compound & symmetry & case & theory & result \\
\hline
FeZn6 intermetallic & Fm-3m, #225 & +3% equibiaxial strain in (111), other strain components zero & PBEsol+DMFT & theoretical bandgap energy 0.00 eV \\
In5AlAs4Sb2 & P3m1 & - & PET-OMAD-S (machine-learned potential) & formation energy -0.15 eV/atom \\
Y2PdAg & Fm-3m & - & AM05 & DOS near EF (about ±0.2 eV) 0.729 states/eV per atom; average vF 5.133 10⁵ m/s \\
Zn2HfSiO6 & R3, #146 & - & GGA-PBEsol & formation energy -2.44 eV/atom \\
Mn2Co3Al intermetallic & Cmmm, #65 & [001] axis strained uniaxially by +1% & optPBE-vdW & magnetic moment per atom 1.34 μB/atom \\
Ag2MnSeO6 & R3, #146 & in the unit cell of Ag2MnTeO6 & r²SCAN & average nearest-neighbor distance 1.962 Å; Se-site bond length averaged over the 6 nearest neighbours 1.846 Å \\
L12 NbCo3 & Pm-3m & -0.8% uniaxial strain along [001] & r²SCAN & V/N 11.6 Å³ per atom \\
MnIn12 intermetallic & Im-3, #204 & at 3 GPa & LDA & magnetic moment per atom 0.23 μB/atom \\